Computed values

RPBE on r2SCAN geometries run on substitutional bismuth on an tantalum site in a-Ru50Ta50, averaged over the different sites (remark: not checked against measurements; a learned potential made the glass; only 2 sites gave a value) finished: substitutional formation energy referenced to bulk Bi and bulk Ta = 1.89 eV
G0W0@ωB97X-D3(BJ)//ωB97X-D3(BJ) run on gaseous Mg(vinyl)2, name: divinylmagnesium (remark: not checked against measurements) finished: binding energy of occupied level 8, counted from the highest, with levels of like energy grouped = 23.5 eV
rev-vdW-DF2//r2SCAN+rVV10 run on H-terminated 4H-SiC(11-20), reaction SiH2Cl2(g) + H* → SiH2Cl* + HCl(g) (exchange with a surface group; the molecule's Si atom gives one of its own H atoms to the leaving group, and takes the surface's) at a surface Si atom, 1.07 nm² supercell (remark: not checked against measurements; a lower path may exist) finished: activation energy Ea measured from the adsorbed state = 2.51 eV, TS energy relative to isolated reactants = 2.19 eV, reverse activation barrier Ea,r with respect to the adsorbed products = 1.65 eV, overall Ea (max. rise from any state to a later state, incl. desorption) = 2.51 eV
r2SCAN+rVV10 run on α-cristobalite SiO2(101) with 4.9 single silanols per nm², reaction Ta-O-H* + SiH3(NiPr2) → Ta-O-SiH3* + HNiPr2 (next cycle's ligand exchange; following O-H* + TaCl5 → O-TaCl4* + HCl and then O-TaCl4* + H2O → O-TaCl3(OH)* + HCl and then O-TaCl3(OH)* + H2O → O-TaCl2(OH)2* + HCl and then O-TaCl2(OH)2* + H2O → O-TaCl(OH)3* + HCl and then O-TaCl(OH)3* + H2O → O-Ta(OH)4* + HCl; the grafted Ta is bonded to one O and one OH of the surface), 1.63 nm² cell (remark: this method missed its lab check on barriers; a barrierless path may exist; a higher saddle may lie on the way; the saddle covers only a later part of the step; the saddle covers only part of the step) finished: reverse activation barrier Ea,r with respect to the adsorbed products = 0.42 eV
optB88-vdW//rev-vdW-DF2 run on reaction Ir(cod)(Cp)* + H* → Ir(cod)* + CpH* on Ir(100), cod: 1,5-cyclooctadiene (remark: the same calculation in rev-vdW-DF2 missed its lab check; the path may rise further; only an estimate, as no saddle converged) finished: ΔE‡ from the separately adsorbed reactants = 0.41 eV
r2SCAN meta-GGA run on amorphous oxide with a metal composition of In:Ga:Zn = 3:1:1, O atom (bonded to 1 In, 1 Ga and 1 Zn; 2.82 Å from the defect) at an O vacancy with one H 3.4 Å away (charge -1; as H on metal; the missing O was bonded to 2 In, 1 Ga and 1 Zn; the metals nearest to the vacant site are In at 1.9 Å, In at 1.9 Å, In at 2.5 Å, Zn at 2.5 Å and Ga at 3.3 Å) (remark: such values missed their lab check; a learned potential made the glass; metals trap two of the electrons, and in HSE06 such forms are almost never as stable as charge +1) finished: ¹⁷O quadrupole coupling constant (C_Q) = 4.06 MHz, EFG asymmetry parameter η = 0.32
r2SCAN-D4/SMD//B3LYP-D4 run on acid hydrolysis of the Si–Ge bond in the SiGe cluster model SiH(OH)2-GeH3 by aqueous H3O⁺, 3 additional explicit water molecules, 1 M etchant, associative pathway, not the lowest path found (remark: this method missed its lab check; a structure keeps a stray imaginary mode; probably too high, as the hydronium must stay beside the bond; ωB97M-V's barriers for Ge and SiGe are far above those from measured etch rates) finished: largest free energy barrier at 25 °C measured from the reactants or any preceding minimum = 123.7 kJ mol⁻¹
r2SCAN meta-GGA run on amorphous oxide with a metal composition of In:Ga:Zn = 1:4:1, Ga atom (bonded to 4 O; 2.64 Å from the defect) at an O vacancy holding two H (charge +2; as one H on metal and a hydroxyl; the missing O was bonded to 2 Ga and 1 Zn; nearest metals Ga at 1.9 Å, Ga at 2.2 Å, Zn at 2.6 Å, Ga at 3.0 Å and Ga at 3.6 Å) (remark: not checked against measurements; a learned potential made the glass; without the cell's charged background, about 0.2 eV higher per unit of positive charge; with the core hole its sign may differ) finished: ΔEB(Ga 1s, initial state) with respect to the pristine-film Ga average = -0.13 eV, initial-state gallium 1s core-electron binding energy minus that of the same atom without the defect = 0.20 eV
HSE06 hybrid DFT run on monoclinic HfO2 in P21/c, C on O's site next to W on Hf's site, charge -2, spin 1, on the O site with 4 Hf at a mean 2.20 Å, about C1 symmetry, nucleus: O with 3 Hf at 2.10 to 2.23 Å and 1 W at 2.17 Å, 2.17 Å from the atom with the most spin finished: ¹⁷O Fermi contact term = -1.43 MHz, electron–nuclear dipolar coupling constant T for ¹⁷O (A∥ = A_iso + 2T) = -2.31 MHz, oxygen-17 quadrupole coupling constant (QCC) = -1.70 MHz, EFG asymmetry parameter η = 0.25, Voronoi atomic spin population ρ = 0.053 electrons, integrated p spin density inside the atomic PAW sphere = 0.012 electrons
r2SCAN molecular dynamics run on Si(111) with an on-top H monolayer (one per top Si) plus an additional 1.7 HF per nm², recoil ejection of H from the surface, individual trajectory of hydrogen recoiling perpendicularly outward from the very top of the slab, initial kinetic energy 4.474 eV, 1 H–Si bond to the surface, 0 K, 1.15 nm² cell finished: E⊥(H) at t = 1.88 fs = 3.80 eV, E⊥(H) at t = 4.05 fs = 2.40 eV, E⊥(H) at t = 6.83 fs = 1.15 eV, E⊥(H) at t = 10.54 fs = 0.59 eV, E⊥(H) at t = 16 fs = 0.32 eV
HSE06 hybrid DFT run on zinc-blende ZnS, zinc-site manganese, most stable configuration of each charge state (remark: not checked against measurements) finished: hydrostatic strain-induced shift in formation energy for charge state q = 0 at ΔV/V = -1.5% = 34 meV, hydrostatic strain-induced shift in formation energy for charge state q = 0 at ΔV/V = +1.5% = -33 meV, formation energy at -2% (001) biaxial strain relative to the unstrained crystal, q = 0 = 33 meV, formation energy at +2% (001) biaxial strain relative to the unstrained crystal, q = 0 = -40 meV, ΔE^f (q = 0, σ ∥ [110], ε = -1%) = 9 meV, ΔE^f (q = 0, σ ∥ [110], ε = +1%) = -10 meV
r2SCAN meta-GGA run on alpha-gallium nitride, beryllium–silicon defect pair (Be(Ga)–Si(Ga)), charge 0, Cs symmetry, local vibrational mode: the highest of 9, mainly a stretch of N-Si finished: modal KE fraction (N neighbour, 1.76 Å from defect Si) = 0.58, mode kinetic energy fraction on the defect Si = 0.24, mode kinetic energy fraction on the defect Be = 0.04, tilt of the defect Si atom's oscillation direction away from the c-axis = 75 degrees
PBEsol on r2SCAN geometries run on molybdenum mononitride in Pnma, orthorhombic, Ir solute, Δμi ≤ 0 and vacancy E_f ≥ 0 as the only bounds on the rich limits, no limits from other compounds (remark: the same calculation in r2SCAN missed its lab check; the perfect host can distort, which makes this less sure; this route is in doubt) finished: activation energy for Mo-vacancy-mediated diffusion at equilibrium under Mo-rich conditions, referenced to the most stable site = 3.73 eV, activation energy for Mo-vacancy-mediated diffusion at equilibrium under N-rich conditions, referenced to the most stable site = 2.66 eV
rev-vdW-DF2 run on H2O2/Rh(111) precovered with hfac at a density of 1.3 nm⁻², 1.57 nm² cell, hfac: hexafluoroacetylacetonate (remark: an adsorbed state may be short-lived) finished: total net Bader charge summed over the adsorbate atoms = 0.07 e, work function change upon adsorption, ΔΦ = -0.25 eV, highest harmonic wavenumber of the adsorbate = 3585 cm-1
r2SCAN+rVV10//rev-vdW-DF2 run on surface step CH3NC(CH3)NCH* + O* → CH3NC(CH3)NC* + OH* on the (0001) face of cobalt (remark: not checked against measurements) finished: ΔrE for separately adsorbed species = 0.04 eV
harmonic transition-state theory on r2SCAN+rVV10//rev-vdW-DF2 run on reaction Ru(acac)3* + O* → Ru(CH3C(O)CHC(CH2)O)(acac)2* + OH* on Ru(10-15) precovered with 5.9 O per nm², 1.69 nm² cell, acac: acetylacetonate (remark: the same calculation in rev-vdW-DF2 missed its lab check on clean surfaces' barriers; the layer rearranges into a higher form than its reference, and a lower one may exist; the search may have missed a lower arrangement of the layer; may be too fast, as any rise to the separated fragments isn't counted) finished: 200 °C forward rate constant per site at unit coverages, log10(k/s⁻¹) = 2.4, 300 °C forward rate constant per site at unit coverages, log10(k/s⁻¹) = 4.2, 400 °C forward rate constant per site at unit coverages, log10(k/s⁻¹) = 5.4
HSE06 on r2SCAN geometries run on one excess Co atom in amorphous Si-rich silicon nitride (SiN) hydrogenated to 13 at.% H, q = +3, EF = Eg/2 above the VBM, average of the lowest-energy sites of all cells (remark: not checked against measurements; the glass is a bond-switching model; charge or spin leaves the guest in some cells; an electronic state is unsure; this method may prefer other sites) finished: solution energy relative to a free Co atom = 1.34 eV
RPBE//rev-vdW-DF2 run on loss of one I atom from adsorbed SiI3N(CH3)2 to the surface, forming SiI2N(CH3)2* and I*, on Si-terminated Mo5Si3(110) (remark: not checked against measurements) finished: ΔrE for separately adsorbed species = -1.20 eV
HSE06 hybrid DFT run on monoclinic zirconia in P21/c, monoclinic, germanium–germanium defect pair (Ge(Zr)–Ge(Zr)), charge +1, spin 1/2, about Ci symmetry, nucleus: O with 1 Ge at 1.85 Å and 2 Zr at 2.26 to 2.73 Å, with the most spin, mean of 2 alike finished: ¹⁷O HFC principal value Aii (lowest in magnitude) = -13.4 MHz, ¹⁷O principal hyperfine coupling constant (middle by magnitude) = -15.0 MHz, ¹⁷O principal hyperfine coupling constant (largest in magnitude) = -250 MHz, A_iso^core(¹⁷O) = 67.9 MHz
GGA-PBEsol run on single Co adatom on the Al(111) surface whose outermost layer is one-quarter Ag (remark: the same calculation in r2SCAN+rVV10 missed its lab check on metal adatoms; the adatom is metastable, as it's lower once it enters or rearranges the surface; functionals disagree on its spin; the added element's arrangement is assumed) finished: adatom adsorption energy, E_ads = E(slab+atom) − E(slab) − E(atom) = -4.169 eV
harmonic transition-state theory on rev-vdW-DF2 run on AlH(CH3)2* dissociation to AlH(CH3)* and CH3* on Al–Ir-terminated IrAl(110) with an adlayer of 3.9 Al atoms nm⁻², surface cell area 1.02 nm² (remark: this method missed its lab check on clean surfaces' barriers; an adsorbed state may be short-lived; the saddle is mainly another motion than the bond's breaking) finished: log10 of the site-normalized backward rate constant in s⁻¹ at unit coverages, 300 °C = -3.8
TASK run on Si vacancy near the HfSiO4/Si(001) interface, at a depth of 3.1 Å in the Si from interface 1, between its upper (001) surface and HfSiO4, site bound to 4 Si (remark: one site in one model; one charge is only metastable; includes a wider rearrangement of the stack; the defect moves or rebonds away from this site; the same calculation in HSE06 missed its lab check) finished: trap energy ET − EV for the 0/-1 transition, referenced to the Si valence band = 1.23 eV
RPBE on rescaled r2SCAN geometries run on rhodium silicide in Pnma, orthorhombic, freestanding 0.46-nm-thick (010)-oriented thin film, at 300 K, for charge transport in the [100] direction in a slab of 3 atomic planes (remark: not checked against measurements; functionals differ widely on its moments) finished: ballistic conductance per unit width = 2.90 G₀/nm, G_ballistic/A = 0.480 ×10¹⁵ S/m², (G_bal/A)/(G_bal/A)_bulk = 4.15, σ/σ_bulk (same constant τ) = 6.25, percentage of ballistic conductance carried by majority-spin electrons = 47 %
B3LYP-D4/C-PCM run on second transition state in the aqueous cleavage of the Si-Si bond of SiH2(SiH3)-SiH3 (a cluster model of silicon) by HF2⁻, 2 further explicit waters, etchant at 1 mol/L, associative path; at this point: Si-Si breaks finished: silicon–silicon separation along the bond to the leaving group = 2.652 angstrom, magnitude of the imaginary frequency ν‡ = 109 cm-1